Calculated properties

Compound; Symmetry; System; measured; Method; Remark; Result
Ag1 O3 Ta1; R-3c, no. 167; -; -; LDA; -; electron band mass 0.45 m_0
HfTi2NbN4; P2/m; at 8 GPa; -; PBEsol; -; V/N 10 Å³/atom
Na2PtO2; Immm; +1.5% uniaxial strain along [001], other dimensions held; -; PBE; -; "mean nearest-neighbour distance 2.185 Å; shortest bond length from O to its first coordination sphere 2.073 Å; largest O–ligand distance in the first coordination shell 2.073 Å"
C6 Si5 Sn1; P3m1, no. 156; -2% uniaxial deformation along [1-100]; -; PBEsol; -; "unit-cell parameter a 3.116 Å; unit cell dimension c 15.61 Å; D_calc 4.138 g/cc; mean nearest-neighbour distance 1.894 Å; shortest bond length from Sn to its first coordination sphere 2.041 Å; largest Sn–ligand distance in the first coordination shell 2.188 Å"
Br1 Cl2 Li3; P-6m2, no. 187; -; -; PBE+D3(BJ); -; hole effective mass m_h* harmonically averaged over directions 0.780 m_0
GaBP2; P3m1; -; -; LDA; doubtful: the gap is so narrow that the bands may be inverted; electron band mass 0.32 m_0
ordered Hf0.75Zr0.25Se2; -; atomically thin sheet; -; PBE; -; "unit-cell parameter a 7.555 Å; mean nearest-neighbour distance 2.686 Å; distance between the outermost atomic planes 3.152 Å; shortest bond length from Hf to its first coordination sphere 2.684 Å; largest Hf–ligand distance in the first coordination shell 2.688 Å"
As1 Ba1 Cu1; P63/mmc, no. 194; pressurized to 1 GPa; -; r²SCAN; -; V/N 25 Å³/atom
SnMgO2; Imma; +3% biaxial strain in the (001) plane, other dimensions held; -; rev-vdW-DF2; -; theoretical minimum direct band gap 1.768 eV
Au3Ag2In2Sb3; Pm; -; -; SevenNet-l3i5 (machine-learned potential); doubtful: it relaxed to a cell whose proportions differ from the given one's by over 8%; E_form 0.0 eV per atom
B1 Mg1 Ni3; Pm-3m, no. 221; -; -; PBE; -; V/N 12 Å³/atom
L12 MnPt3; Pm-3m, no. 221; ferromagnetic (001) planes stacked antiferromagnetically; MnPt3 (Cu3Au type, Pm-3m): saturation moment per atom 1.03 μB (77 K); PBEsol; -; net spin moment 0.0 μ_B/atom